DFT results

Q: What does DFT-HSE06 give for a vanadium atom occupying a Si lattice site in α-cristobalite SiO2 (substitution level 1/8)?
A: The calculated widest gap near the Fermi level is 3.016 eV, the calculated gap between filled and empty levels is 3.016 eV, the net spin moment of the cell is 1 μB and the largest spin moment on one atom is 0.796 μB.
Experimentally, undoped SiO2 (phase not stated) has a band gap of 9.0 eV (indirect).

Task: estimate the DFT-PBEsol result for rhombohedral NiPd5 [R32] (remark: without LO-TO splitting).
Answer: highest zone-center phonon frequency 238 cm⁻¹

Task: estimate the rVV10 result for Br substituting for S (6-fold site) in PbSnS2 [R3m] (1 in 14).
Answer: substitution energy 0.26 eV

Task: estimate the DFT-HSE06 result for a (10-10)-oriented trigonal CrLiRb2Br6 surface [P-3m1] (18.9 Å slab).
Answer: ionization potential 6.48 eV

Task: estimate the DFT-PBEsol result for cubic Cu3CoMo4Nb4Ti4 [P-43m].
Answer: volume 15.0 Å³ per atom

Q: What does DFT-r2SCAN give for monoclinic In8Te3Se2S3 [Cm]?
A: The lattice constant a is 7.205 Å, the lattice constant b is 4.160 Å and the lattice constant c is 28.27 Å.

Task: estimate the vdW-DF-cx result for rhombohedral PdCoGe2Si2 [R3m].
Answer: calculated band gap 0.00 eV

Task: estimate the WC result for hexagonal AuBaO2 [P6_3/mmc] (remark: doubtful: a missing or small moment may come from starting with too little spin, or none).
Answer: density of states within about 0.2 eV of the Fermi level 1.519 states/eV per atom

Task: estimate the DFT-r2SCAN result for CdZn3Se3Te [R3m].
Answer: lattice constant a 8.351 Å and lattice constant c 10.18 Å

Q: What does DFT-HSE06 give for a (1 0 0)-oriented orthorhombic NiSrAs2 surface [Cmcm] (8.7 Å slab)?
A: The density of states within about 0.2 eV of the Fermi level is 0.326 states/eV per atom.

Task: estimate the DFT-r2SCAN result for orthorhombic Cu5Ag3 [Cmmm].
Answer: volume 13.7 Å³ per atom

Q: What does DFT-r2SCAN give for the neutral Ni vacancy (next to 3 Ga, 4 Ni, 3 Sc and 1 Ti) in hexagonal Ga2Ni4TiSc [P-6m2] (32 atoms per supercell)?
A: The mean outward shift of the defect site's first shell of neighbours is 0.005 Å and the largest shift of a host atom is 0.162 Å.

Task: estimate the DFT-HSE06 result for an Ag atom occupying a Hg lattice site in cubic Zn3HgS4 [P-43m] (substitution level 1/4).
Answer: calculated widest gap near the Fermi level 2.305 eV and calculated gap between filled and empty levels 0.000 eV

Task: estimate the vdW-DF3-opt2 result for a Pb atom occupying a Bi lattice site in tetragonal Bi2CuPd9 [P4/mmm] (substitution level 1/4).
Answer: density of states within about 0.4 eV of the Fermi level 0.739 states/eV per atom

Task: estimate the r2SCANh result for triclinic ZnHgCd2Te4 [P1].
Answer: calculated band gap 1.23 eV

Q: What does vdW-DF2 give for Ca3PBr2Cl [P4/mmm]?
A: The shear modulus (Hill average) is 24.89 GPa, the Young's modulus (Hill average) is 61.34 GPa, the highest zone-centre vibration of the computed cell is 229.8 cm⁻¹, the energy of mixing from Ca3PBr3 and Ca3PCl3 in the Pm-3m structure is 4.654 meV/atom, the Poisson's ratio (Hill average) is 0.232 and the longitudinal speed of sound in a polycrystal is 5.064 km/s.

Task: estimate the DFT-r2SCAN result for CsKZn2As2 [P-3m1].
Answer: lattice constant a 4.228 Å and lattice constant c 11.03 Å

Task: estimate the DFT-r2SCAN result for the neutral Mo vacancy (next to 2 S and 4 Te) in orthorhombic Mo3WS4Te4 [Pmm2] (24 atoms per supercell).
Answer: calculated gap between filled and empty levels 0.000 eV

Q: What does PET-OMat-S (machine-learned potential) give for Ru2PdNiSiGe3 [Cm]?
A: The bulk modulus is 154 GPa.

Q: What does optB86b-vdW give for the (10-11) surface of La2Pd6Sn [P-3m1] (7.7 Å film)?
A: The density of states within about 0.2 eV of the Fermi level is 0.446 states/eV per atom.

Task: estimate the DFT-r2SCAN result for a (1 0 1)-oriented tetragonal MnK2Cl4Br2 surface [I4/mmm] (17.0 Å slab).
Answer: electron affinity 5.76 eV

Task: estimate the B3LYP result for a S atom occupying an O lattice site in orthorhombic Cu3CaO4 [Cmmm] (with 25% sulfur) (remark: doubtful).
Answer: calculated widest gap near the Fermi level 1.494 eV

Task: estimate the TASK result for a Ni atom occupying a B lattice site in tetragonal Mg3BN3 [P4/mmm] (substitution level 1/4).
Answer: net spin moment of the cell 3.008 μB and largest spin moment on one atom 1.138 μB

Q: What does DFT-r2SCAN give for a F atom occupying a C lattice site in AlTi2C MAX phase [P6_3/mmc] (substitution level 1/8)?
A: The lattice constant a is 3.049 Å, the lattice constant c is 13.71 Å, the mean distance from the doped site to its 6 nearest neighbours is 2.212 Å and the change in volume per atom is -0.435 %.

Task: estimate the DFT-HSE06 result for Si substituting for P in Ga3N2P [Imm2] (1 in 5).
Answer: calculated widest gap near the Fermi level 1.637 eV and calculated gap between filled and empty levels 0.000 eV

Q: What does N12 give for Pd6Sn2P [P31m]?
A: The density of states within about 0.4 eV of the Fermi level is 0.292 states/eV per atom.

Q: What does HISS give for Bi2I5Br [P1] (remark: doubtful: it includes the strain energy of another functional's geometry)?
A: The energy of mixing from BiBr3 and BiI3 in the R-3 structure is 1.710 meV/atom.

Task: estimate the r2SCAN+rVV10 result for a Mn atom occupying a vanadium lattice site in tetragonal W2V [I4/mmm] (substitution level 1/9).
Answer: substitution energy 0.78 eV

Task: estimate the DFT-PBEsol result for tetragonal PtMo2Ti3 [P4/mmm].
Answer: density of states within about 0.2 eV of the Fermi level 0.936 states/eV per atom, shear modulus (Hill average) 43.25 GPa, Young's modulus (Hill average) 120.9 GPa, elastic constant C11 258.1 GPa, elastic constant C12 178.2 GPa and elastic constant C13 147.1 GPa

Task: estimate the DFT-r2SCAN result for an Al atom occupying a Cd lattice site in orthorhombic Cd2GeAs4 [Pnma] (substitution level 1/8).
Answer: lattice constant a 7.274 Å, lattice constant b 7.500 Å, lattice constant c 12.60 Å, mean distance from the doped site to its 4 nearest neighbours 2.548 Å and change in volume per atom -1.034 %

Task: estimate the DFT-HSE06 result for a neutral Sn-on-Ca antisite in CaCuSn [Pnma] (24-atom cell, from the pure elements) (remark: doubtful: it includes the strain energy of another functional's geometry).
Answer: formation energy 2.05 eV

Q: What does r2SCAN+D3(BJ) give for an As atom occupying a Se lattice site (next to 3 Ta) in trigonal MoTaS3Se [P3m1] (substitution level 1/6)?
A: The lattice constant a is 3.274 Å, the lattice constant c is 24.93 Å, the mean distance from the doped site to its 3 nearest neighbours is 2.612 Å and the change in volume per atom is -0.203 %.